Within GW (G0W0@PBEsol), tetragonal BaCaAg2Te2F2 (P4mm) (in the unit cell of BaSrAg2Te2F2) is found to have a calculated VBM–CBM gap of 2.05 eV. Within r2SCAN+D3(BJ), monoclinic HfZrSeO5 (Pm) (uniaxial strain ∥ [010]: -1%) (remark: doubtful) is found to have a harmonic mean of the directional hole effective masses of 0.607 m₀. tetragonal TiPt2Al5 (I4/mmm) ([100] axis strained by +2.4%, remaining dimensions unchanged) was studied in HSE06, where its calculated VBM–CBM gap equals 0.00 eV. monoclinic CoBiS3 (C2/m) was studied in HSE06, where its calculated VBM–CBM gap equals 1.11 eV. Within GGA-PBEsol, trigonal PdAu2In (P3m1) (uniaxial strain ∥ [11-20]: -0.75%) is found to have an average volume per atom of 17.5 Å3/atom. orthorhombic ScHfNi4Si2 (Amm2) was studied in r2SCAN+rVV10, where its average volume per atom equals 13.3 Å3/atom. Within GGA-PBEsol, orthorhombic PdNi (Cmcm) (alternating spin-up and spin-down (001) planes) is found to have a net magnetization of 0.00 μB/atom. Within GAM, hexagonal Ag12Al5In (P-62m) is found to have a near-Fermi-level density of states (DOS, window half-width ≈ 0.4 eV) of 0.282 states/eV per atom. Within r2SCAN+D3(BJ), monoclinic ordered Hf0.8Zr0.2S2 (C2/m) (under +3% shear between [010] and [001]) is found to have a harmonic mean of the directional hole effective masses of 0.790 m₀, an E_strain of 3.448 meV atom⁻¹ and a shear stress of 1.653 GPa. tetragonal BaIrPb (P4/nmm) (pressurized to 2 GPa) was studied in r²SCAN, where its near-Fermi-level density of states (DOS, window half-width ≈ 0.2 eV) equals 0.688 states/eV per atom. rhombohedral BaPd4O8 (R-3m) was studied in r²SCAN, where its near-Fermi-level density of states (DOS, window half-width ≈ 0.4 eV) equals 0.811 states/eV per atom. CaGeTe2 (Imma) was studied in r²SCAN, where its average volume per atom equals 30.0 Å3/atom.